Simulation summary

r²SCAN molecular dynamics gives one impact of a neutral 15 eV Ar atom on single layer of WSe2 (along the surface normal, aimed 0.1 Å off the outermost atom (Se), line of flight 0.10 Å from Se at the top and 1.81 Å from W 1.7 Å down from the top, substrate at 0 K, depths positive below the host's highest atom, negative above) (remark: one trajectory, not a mean) an instantaneous slab kinetic energy (t = 68.4 fs) of 5.25 eV, an instantaneous slab kinetic energy (t = 86.9 fs) of 8.20 eV, an instantaneous slab kinetic energy (t = 105.4 fs) of 5.83 eV, an instantaneous slab kinetic energy (t = 151.3 fs) of 2.60 eV and an instantaneous slab kinetic energy (t = 662.5 fs) of 3.72 eV.

r²SCAN molecular dynamics predicts that one impact of a neutral 25 eV Ar atom on α-quartz SiO2(0001) with 9.7 geminal silanol groups/nm², dosed with 2.8 HCl/nm² (normally incident, aim offset 0.1 Å from the highest Si atom, line passing H (1.2 Å above the top) at 1.83 Å and H (0.7 Å above the top) at 1.46 Å, slab 0 K, depth origin at the host's highest atom, increasing downward, negative above) (remark: the total energy wasn't well conserved; one trajectory, not a mean) has an instantaneous slab kinetic energy (t = 38.7 fs) of 2.86 eV, an instantaneous slab kinetic energy (t = 48.8 fs) of 12.02 eV, an instantaneous slab kinetic energy (t = 72.2 fs) of 12.02 eV, an instantaneous slab kinetic energy (t = 123.5 fs) of 8.79 eV, an instantaneous slab kinetic energy (t = 199.5 fs) of 8.51 eV and an instantaneous slab kinetic energy (t = 250.7 fs) of 7.37 eV.

r²SCAN molecular dynamics gives one impact of a neutral 15 eV Ar atom on rearranged form of bare β-Si3N4(0001) (incident along the normal, on a line that passes 1.78 Å from N 0.8 Å below the top and 0.46 Å from Si 1.9 Å below the top, slab at 0 K, depths below the host's highest atom, negative above it) (remark: one trajectory, not a mean) an instantaneous slab kinetic energy (t = 59.9 fs) of 2.91 eV, an instantaneous slab kinetic energy (t = 76.7 fs) of 3.09 eV, an instantaneous slab kinetic energy (t = 93.6 fs) of 3.90 eV, an instantaneous slab kinetic energy (t = 107.6 fs) of 5.06 eV, an instantaneous slab kinetic energy (t = 121.6 fs) of 4.75 eV and an instantaneous slab kinetic energy (t = 135.7 fs) of 3.90 eV.

r²SCAN molecular dynamics gives one impact of a neutral 25 eV Kr atom on initially clean Si(100)-p(2×2) buckled-dimer surface with Cl at a coverage of 10.2 × 10¹⁴ cm⁻² (at normal incidence onto a 0 K slab, aimed 0.1 Å from the highest Si, flight line 1.85 Å from Cl (1.0 Å above the top) and 0.10 Å from Si (at the top), depth below the top host atom, heights above it negative) (remark: one trajectory, not a mean) an instantaneous slab kinetic energy (t = 665.1 fs) of 5.12 eV and an instantaneous slab kinetic energy (t = 749.1 fs) of 5.19 eV.